Calculated properties

formula, space group, case, functional, workfunction [eV]
Fe2CoAl8, C2/m, (40-1)-oriented surface, DFT-r2SCAN, 4.0